Relaxed structures from a DFT study of interstitial H at the perfect screw dislocation in ZnTe (F-43m)

They can include metastable forms and reference structures, such as a clean host or a free molecule. Learned potentials proposed many of the starting structures, and made any amorphous part.

The defect in the dipole's cell (HTe288Zn288, charge -1), relaxed in r2SCAN:
577
Lattice="22.9788 -21.1906 2.1604 22.2197 21.1906 -2.162 0 0 17.2967" pbc="T T T"
Zn 32.449 11.053 -0.997
Te 14.897 10.078 -0.881
Te 29.926 10.233 -0.785
Zn 17.403 10.948 -0.7
Te 17.404 13.585 -0.69
Zn 27.393 14.601 -0.655
Te 19.935 6.563 -0.573
Te 27.438 6.662 -0.592
Te 22.417 10.129 -0.604
Zn 24.906 11.043 -0.625
Te 24.904 13.692 -0.573
Zn 19.884 14.508 -0.571
Zn 22.422 7.481 -0.536
Zn 19.959 3.917 -0.389
Zn 27.461 4.013 -0.408
Te 19.868 17.15 -0.422
Zn 22.337 18.073 -0.377
Te 22.246 20.716 -0.087
Zn 17.652 0.368 0.042
Zn 25.047 0.457 -0.012
Te 15.208 -0.561 0.143
Zn 32.167 0.612 0.055
Zn 22.704 -3.123 0.319
Te 6.105 3.158 0.347
Te 27.714 -3.979 0.416
Zn 30.214 -3.096 0.471
Zn 15.234 -3.176 0.559
Zn 38.714 3.814 0.577
Zn 8.554 4.106 0.64
Te 32.835 -7.487 0.839
Te 8.595 6.727 0.76
Te 36.184 2.981 0.949
Zn 12.747 -6.669 0.978
Te 12.744 -4.037 0.976
Zn 35.778 0.285 0.996
Zn 33.724 7.501 1.037
Te 11.121 10.149 1.011
Zn 35.36 -6.667 1.146
Te 35.397 -4.046 1.119
Zn 11.129 7.502 1.119
Te 33.715 10.157 1.124
Zn 13.641 10.982 1.248
Te 10.224 -7.484 1.267
Te 13.686 2.944 1.404
Zn 31.21 4.126 1.447
Te 16.165 6.526 1.438
Te 31.187 6.751 1.352
Zn 28.667 11.097 1.403
Zn 37.913 -3.169 1.459
Te 18.662 10.073 1.479
Te 26.176 10.183 1.525
Te 28.672 13.745 1.477
Zn 16.154 14.475 1.465
Zn 7.663 -3.079 1.556
Zn 16.174 3.866 1.626
Te 23.692 6.618 1.634
Zn 18.663 7.426 1.564
Zn 26.18 7.534 1.57
Zn 21.151 10.991 1.554
Te 21.15 13.638 1.589
Zn 23.634 14.553 1.604
Te 5.154 -3.937 1.673
H 31.951 0.913 1.657
Te 28.75 3.112 1.73
Te 21.24 3.046 1.808
Zn 23.716 3.971 1.809
Te 23.611 17.202 1.76
Te 7.421 -0.41 1.977
Zn 40.235 0.328 2.042
Te 37.891 -0.693 2.133
Zn 2.473 0.468 2.083
Zn 28.742 0.452 2.087
Te 18.905 -0.52 2.23
Te 26.278 -0.443 2.186
Zn 13.818 0.313 2.201
Zn 21.36 0.411 2.163
Zn 9.682 0.698 2.449
Te 21.6 -18.15 2.491
Zn 24.066 -17.214 2.466
Te 23.972 -3.999 2.506
Zn 18.97 -3.161 2.528
Zn 26.456 -3.076 2.536
Zn 4.834 4.043 2.522
Te 24.057 -14.568 2.645
Zn 19.009 -13.78 2.733
Zn 26.541 -13.645 2.699
Te 26.553 -10.999 2.748
Zn 21.513 -10.208 2.728
Te 21.515 -7.558 2.692
Zn 24.003 -6.644 2.669
Te 16.495 -4.071 2.712
Te 31.603 -3.885 2.725
Te 40.052 2.961 2.654
Te 19.023 -11.122 2.814
Te 29.064 -7.441 2.789
Zn 16.507 -6.709 2.831
Te 9.865 3.258 2.831
Te 16.517 -14.692 2.882
Zn 29.05 -10.086 2.874
Zn 31.58 -6.541 2.942
Zn 14.011 -10.21 3.05
Te 14.007 -7.566 3.105
Zn 34.994 4.022 3.122
Zn 11.503 -3.087 3.17
Zn 34.162 -3.101 3.225
Te 34.985 6.662 3.184
Te 36.624 -7.572 3.346
Te 34.428 -0.475 3.304
Zn 32.211 0.791 3.272
Te 12.394 6.582 3.338
Zn 32.45 11.061 3.324
Te 11.645 -0.494 3.435
Te 14.898 10.081 3.445
Zn 8.964 -6.573 3.473
Zn 12.44 3.931 3.453
Zn 29.926 7.592 3.541
Te 29.931 10.232 3.542
Te 8.975 -3.914 3.644
Te 32.456 3.359 3.629
Zn 14.911 7.434 3.56
Zn 17.404 10.95 3.625
Te 17.407 13.588 3.636
Te 39.121 -4.094 3.707
Te 19.937 6.564 3.749
Te 27.446 6.661 3.725
Te 22.42 10.13 3.718
Zn 24.91 11.043 3.696
Te 24.907 13.692 3.749
Zn 27.397 14.6 3.667
Zn 22.424 7.482 3.783
Zn 19.888 14.509 3.754
Zn 41.575 -3.163 3.916
Zn 3.87 -3.073 3.876
Te 17.48 2.996 3.851
Zn 19.96 3.918 3.933
Zn 27.474 4.011 3.856
Te 19.871 17.152 3.902
Zn 22.341 18.075 3.948
Te 24.991 3.1 3.988
Te 41.527 -0.517 4.208
Te 3.732 -0.427 4.207
Zn 6.164 0.544 4.194
Te 22.25 20.717 4.245
Te 30.081 -0.373 4.291
Zn 43.969 0.408 4.274
Zn 25.068 0.463 4.321
Te 22.613 -0.475 4.355
Zn 17.652 0.371 4.367
Te 15.208 -0.558 4.468
Te 25.351 -18.087 4.599
Zn 22.715 -3.116 4.644
Zn 20.299 -17.282 4.693
Te 20.237 -4.034 4.702
Te 27.774 -3.924 4.731
Te 6.105 3.159 4.67
Zn 22.783 -13.707 4.819
Te 25.29 -7.489 4.844
Zn 30.282 -3.01 4.789
Te 20.298 -14.628 4.869
Te 27.814 -14.508 4.861
Te 22.792 -11.056 4.885
Zn 25.282 -10.138 4.9
Zn 20.26 -6.679 4.852
Zn 27.787 -6.574 4.918
Zn 15.235 -3.173 4.883
Zn 38.76 3.84 4.889
Zn 17.776 -10.225 4.993
Te 17.772 -7.58 4.982
Zn 8.554 4.107 4.963
Zn 15.289 -13.742 5.079
Zn 30.3 -13.599 5.057
Te 30.315 -10.961 5.061
Te 8.596 6.729 5.083
Te 15.277 -11.092 5.182
Te 32.837 -7.473 5.16
Te 36.199 3.076 5.25
Zn 32.835 -10.123 5.285
Zn 12.749 -6.664 5.301
Te 12.745 -4.033 5.3
Zn 35.747 0.449 5.314
Te 11.121 10.152 5.333
Te 35.383 -4.032 5.446
Zn 11.129 7.504 5.442
Zn 33.718 7.543 5.386
Zn 35.367 -6.669 5.47
Te 33.712 10.188 5.46
Te 10.226 -7.478 5.59
Zn 13.64 10.985 5.572
Te 13.684 2.945 5.727
Te 31.187 6.763 5.699
Zn 28.669 11.098 5.728
Zn 31.155 4.139 5.798
Te 16.164 6.528 5.762
Te 18.665 10.07 5.8
Te 26.179 10.181 5.847
Te 28.673 13.746 5.802
Zn 16.145 14.482 5.778
Zn 37.875 -3.156 5.851
Zn 7.665 -3.08 5.878
Zn 16.172 3.867 5.948
Zn 18.663 7.424 5.886
Zn 26.182 7.532 5.886
Zn 21.153 10.989 5.876
Te 21.153 13.636 5.911
Zn 23.638 14.552 5.926
Te 5.155 -3.938 5.995
Te 23.693 6.622 5.956
Te 21.242 3.049 6.128
Te 28.715 3.166 6.062
Zn 23.719 3.977 6.122
Te 23.615 17.2 6.083
Te 7.418 -0.411 6.299
Te 37.883 -0.555 6.433
Zn 40.311 0.402 6.4
Zn 2.478 0.471 6.409
Zn 28.816 0.539 6.404
Te 26.361 -0.42 6.501
Zn 13.813 0.314 6.524
Zn 21.362 0.414 6.485
Te 18.907 -0.517 6.553
Te 21.614 -18.142 6.807
Zn 24.08 -17.207 6.786
Te 23.999 -3.981 6.827
Zn 9.678 0.699 6.772
Zn 4.835 4.044 6.847
Zn 18.974 -3.157 6.851
Zn 26.488 -3.062 6.851
Te 24.064 -14.561 6.966
Zn 26.547 -13.639 7.021
Te 21.529 -7.545 7.014
Zn 24.019 -6.629 6.99
Te 16.498 -4.065 7.036
Te 40.09 3.008 6.976
Zn 19.024 -13.764 7.057
Te 19.034 -11.108 7.137
Te 26.557 -10.993 7.071
Zn 21.525 -10.195 7.051
Te 29.065 -7.434 7.112
Te 31.594 -3.887 7.063
Te 16.529 -14.671 7.203
Zn 29.052 -10.081 7.197
Zn 16.512 -6.703 7.155
Te 9.864 3.259 7.155
Zn 31.581 -6.549 7.272
Zn 14.016 -10.198 7.377
Te 14.01 -7.556 7.43
Zn 11.503 -3.085 7.494
Te 34.355 -0.475 7.543
Zn 35.038 4.037 7.468
Te 34.981 6.667 7.517
Zn 34.135 -3.127 7.564
Te 36.618 -7.565 7.673
Te 12.394 6.582 7.661
Zn 32.446 11.071 7.664
Zn 8.965 -6.572 7.799
Te 11.641 -0.492 7.759
Zn 12.439 3.93 7.777
Te 14.895 10.083 7.769
Te 32.46 3.322 7.944
Zn 14.91 7.435 7.884
Zn 29.918 7.601 7.883
Te 29.927 10.239 7.874
Zn 17.403 10.947 7.941
Te 17.405 13.586 7.944
Te 39.113 -4.075 8.039
Te 8.975 -3.913 7.968
Te 22.42 10.13 8.041
Zn 24.91 11.042 8.017
Zn 27.398 14.6 7.992
Te 19.936 6.564 8.07
Te 27.436 6.678 8.057
Zn 22.422 7.483 8.105
Te 24.908 13.691 8.071
Zn 19.888 14.505 8.074
Zn 41.584 -3.159 8.236
Zn 3.873 -3.073 8.199
Zn 32.263 0.776 8.212
Te 17.477 2.996 8.172
Zn 27.444 4.035 8.209
Te 19.873 17.148 8.22
Te 24.977 3.103 8.31
Zn 19.957 3.919 8.251
Zn 22.343 18.073 8.269
Te 3.734 -0.428 8.532
Zn 6.165 0.543 8.519
Te 41.524 -0.518 8.552
Zn 43.972 0.414 8.603
Zn 25.09 0.465 8.624
Te 22.248 20.714 8.571
Te 22.628 -0.471 8.667
Te 30.037 -0.407 8.668
Zn 36.6 0.322 8.726
Zn 17.645 0.371 8.685
Te 15.203 -0.559 8.789
Te 25.353 -18.085 8.924
Zn 20.343 -17.259 9.01
Te 20.243 -4.031 9.023
Zn 22.723 -3.112 8.963
Te 6.103 3.157 8.995
Zn 22.797 -13.697 9.142
Te 27.771 -3.927 9.063
Te 20.312 -14.611 9.193
Te 27.814 -14.508 9.184
Te 22.797 -11.048 9.209
Zn 25.288 -10.134 9.225
Te 25.291 -7.486 9.169
Zn 20.265 -6.676 9.174
Zn 27.787 -6.579 9.247
Zn 15.234 -3.173 9.206
Zn 30.292 -3.075 9.167
Zn 38.771 3.875 9.214
Zn 17.78 -10.223 9.316
Te 17.776 -7.578 9.305
Zn 8.552 4.105 9.288
Zn 15.293 -13.741 9.407
Zn 30.3 -13.6 9.38
Te 30.313 -10.962 9.384
Te 8.594 6.726 9.407
Te 15.278 -11.091 9.506
Te 32.833 -7.479 9.488
Te 36.291 2.956 9.469
Zn 32.833 -10.128 9.611
Zn 12.749 -6.662 9.628
Te 12.743 -4.031 9.626
Zn 33.717 7.529 9.73
Te 11.118 10.146 9.657
Zn 35.358 -6.656 9.798
Te 35.353 -4.023 9.794
Zn 11.128 7.499 9.766
Te 33.71 10.174 9.79
Te 10.224 -7.472 9.921
Zn 13.634 10.986 9.897
Te 31.185 6.741 10.024
Te 13.685 2.944 10.052
Zn 31.144 4.115 10.142
Te 16.164 6.526 10.085
Te 18.663 10.069 10.119
Zn 28.664 11.103 10.058
Te 28.67 13.749 10.129
Zn 16.145 14.447 10.098
Zn 37.862 -3.185 10.2
Zn 7.667 -3.081 10.203
Zn 18.663 7.423 10.209
Zn 26.169 7.543 10.219
Te 26.172 10.189 10.175
Zn 21.152 10.987 10.199
Te 21.153 13.634 10.232
Zn 23.637 14.55 10.249
Te 5.158 -3.938 10.319
Zn 16.173 3.865 10.272
Te 23.685 6.623 10.28
Te 21.231 3.048 10.449
Te 28.697 3.159 10.391
Zn 23.703 3.978 10.447
Te 23.617 17.198 10.404
Te 7.422 -0.411 10.622
Zn 2.475 0.468 10.734
Te 37.853 -0.6 10.781
Te 26.326 -0.429 10.827
Zn 13.815 0.313 10.849
Zn 21.352 0.413 10.79
Zn 40.278 0.356 10.761
Zn 28.769 0.536 10.782
Te 18.899 -0.52 10.868
Te 21.616 -18.14 11.138
Zn 24.082 -17.209 11.115
Zn 9.682 0.698 11.095
Te 23.99 -3.985 11.152
Zn 18.971 -3.16 11.171
Zn 26.478 -3.071 11.185
Zn 4.831 4.039 11.173
Te 24.063 -14.563 11.293
Zn 26.545 -13.644 11.346
Te 21.526 -7.545 11.339
Zn 24.016 -6.633 11.317
Te 40.073 2.984 11.301
Zn 19.038 -13.755 11.384
Te 26.552 -10.998 11.397
Zn 21.527 -10.194 11.377
Te 29.055 -7.446 11.441
Te 16.495 -4.07 11.358
Te 31.583 -3.916 11.413
Te 16.545 -14.652 11.528
Te 19.036 -11.102 11.462
Zn 29.047 -10.091 11.523
Zn 16.509 -6.708 11.479
Te 9.864 3.258 11.479
Zn 31.571 -6.571 11.605
Zn 14.014 -10.206 11.704
Te 14.008 -7.563 11.755
Zn 11.502 -3.086 11.821
Te 34.27 -0.498 11.8
Zn 35.046 3.905 11.757
Te 34.988 6.571 11.813
Zn 34.112 -3.095 11.948
Te 36.607 -7.565 12
Te 12.393 6.58 11.986
Zn 32.445 11.059 11.994
Zn 8.963 -6.57 12.13
Te 11.643 -0.493 12.086
Zn 12.439 3.929 12.102
Te 14.895 10.077 12.09
Zn 14.91 7.431 12.207
Zn 29.913 7.591 12.207
Te 29.925 10.231 12.196
Te 39.128 -4.121 12.346
Te 8.974 -3.912 12.295
Te 32.451 3.262 12.262
Zn 17.405 10.937 12.266
Zn 24.905 11.043 12.347
Te 17.41 13.572 12.268
Zn 27.393 14.603 12.318
Te 19.933 6.563 12.397
Te 27.428 6.678 12.38
Zn 22.42 7.481 12.435
Te 22.416 10.129 12.368
Te 24.903 13.692 12.399
Zn 19.889 14.501 12.397
Zn 3.874 -3.074 12.521
Te 17.478 2.994 12.498
Zn 27.425 4.037 12.542
Te 19.878 17.142 12.541
Zn 41.584 -3.167 12.557
Zn 32.251 0.706 12.646
Te 24.958 3.101 12.63
Zn 19.957 3.917 12.581
Zn 22.345 18.069 12.591
Zn 6.169 0.542 12.842
Te 41.523 -0.536 12.889
Te 3.738 -0.429 12.853
Zn 43.962 0.407 12.93
Zn 25.032 0.463 12.934
Te 22.26 20.71 12.887
Te 22.585 -0.482 12.981
Te 29.984 -0.429 12.997
Zn 17.65 0.368 13.01
Te 15.206 -0.561 13.114
Zn 36.44 0.257 13.078
Te 25.348 -18.088 13.254
Zn 20.323 -17.276 13.344
Te 20.229 -4.04 13.346
Zn 22.706 -3.122 13.286
Te 6.104 3.156 13.32
Te 27.75 -3.942 13.394
Te 20.306 -14.624 13.52
Te 27.811 -14.513 13.51
Zn 22.789 -13.706 13.469
Te 22.791 -11.058 13.535
Te 25.281 -7.497 13.495
Zn 20.254 -6.685 13.499
Zn 15.233 -3.177 13.531
Zn 30.268 -3.089 13.505
Zn 38.738 3.841 13.545
Zn 17.769 -10.236 13.643
Zn 25.281 -10.144 13.551
Te 17.766 -7.589 13.63
Zn 27.777 -6.592 13.576
Zn 8.553 4.103 13.613
Zn 15.279 -13.765 13.734
Zn 30.297 -13.607 13.706
Te 30.31 -10.971 13.709
Te 8.593 6.724 13.733
Te 15.268 -11.112 13.831
Te 32.83 -7.495 13.813
Te 36.261 2.915 13.82
Zn 32.83 -10.139 13.937
Te 12.743 -4.037 13.95
Zn 12.747 -6.668 13.954
Zn 33.726 7.473 14.035
Te 11.118 10.143 13.984
Zn 35.347 -6.65 14.13
Te 35.353 -4.028 14.134
Zn 11.128 7.497 14.092
Te 33.712 10.134 14.104
Te 10.223 -7.481 14.247
Zn 13.637 10.978 14.219
Te 31.182 6.723 14.336
Te 13.686 2.943 14.376
Te 16.164 6.525 14.41
Zn 28.661 11.102 14.378
Zn 16.153 14.445 14.42
Zn 37.882 -3.17 14.468
Zn 7.663 -3.079 14.53
Zn 31.144 4.097 14.461
Zn 18.662 7.424 14.537
Te 18.661 10.07 14.451
Te 26.172 10.184 14.501
Zn 21.15 10.989 14.527
Te 28.668 13.748 14.451
Te 5.154 -3.936 14.645
Zn 16.174 3.864 14.598
Te 23.686 6.618 14.608
Zn 26.172 7.534 14.552
Te 21.148 13.635 14.561
Zn 23.633 14.552 14.576
Te 28.679 3.153 14.702
Te 23.611 17.2 14.733
Te 21.236 3.045 14.779
Zn 23.712 3.972 14.785
Te 7.421 -0.41 14.949
Te 37.751 -0.67 15.09
Te 26.241 -0.446 15.128
Zn 40.148 0.288 15.057
Zn 21.353 0.41 15.126
Zn 2.483 0.468 15.055
Zn 28.665 0.526 15.052
Te 18.899 -0.523 15.198
Zn 13.818 0.312 15.174
Zn 24.068 -17.216 15.443
Zn 9.683 0.697 15.421
Te 21.6 -18.149 15.471
Te 23.965 -4 15.475
Zn 18.967 -3.164 15.498
Zn 26.449 -3.083 15.508
Zn 4.831 4.041 15.497
Te 24.057 -14.57 15.619
Zn 24.001 -6.646 15.641
Te 40.031 2.944 15.634
Zn 19.021 -13.772 15.709
Zn 26.54 -13.649 15.671
Te 26.549 -11.005 15.721
Zn 21.515 -10.206 15.701
Te 21.513 -7.557 15.664
Te 16.492 -4.075 15.684
Te 31.599 -3.916 15.727
Te 19.026 -11.117 15.787
Zn 29.045 -10.095 15.846
Te 29.055 -7.452 15.765
Zn 16.504 -6.714 15.804
Te 9.866 3.257 15.804
Te 16.53 -14.678 15.854
Zn 31.573 -6.564 15.922
Zn 14.007 -10.22 16.028
Te 14.004 -7.575 16.079
Zn 11.503 -3.087 16.144
Zn 34.952 3.845 16.104
Te 34.977 6.535 16.141
Te 36.617 -7.578 16.317
Zn 34.131 -3.012 16.266
Te 34.245 -0.415 16.294
Te 12.394 6.58 16.311
Te 11.645 -0.495 16.408
Zn 12.441 3.929 16.427
Zn 8.961 -6.57 16.451
Zn 14.911 7.432 16.533
Zn 29.916 7.594 16.515
Te 39.143 -4.132 16.641
Te 8.973 -3.912 16.619
Te 32.397 3.179 16.554
Zn 3.869 -3.074 16.849
Te 17.48 2.994 16.824
Zn 41.584 -3.17 16.879
Te 24.979 3.096 16.966
Te 29.825 -0.506 17.204
Te 41.528 -0.533 17.163
Te 3.736 -0.428 17.18
Zn 43.963 0.404 17.234
Zn 6.167 0.543 17.168
Te 22.593 -0.482 17.32
Te 25.349 -18.089 17.576
Zn 20.279 -17.3 17.675
Te 20.226 -4.043 17.673
Te 20.29 -14.643 17.845
Te 27.811 -14.512 17.835
Zn 22.774 -13.721 17.793
Te 25.265 -7.515 17.818
Zn 20.251 -6.689 17.825
Te 22.78 -11.071 17.858
Zn 25.27 -10.159 17.874
Zn 27.759 -6.617 17.896
Zn 30.297 -13.604 18.03
Te 30.311 -10.968 18.034
Zn 17.761 -10.244 17.967
Te 17.763 -7.595 17.955
Zn 15.26 -13.784 18.057
Te 15.263 -11.126 18.155
Zn 32.831 -10.132 18.261
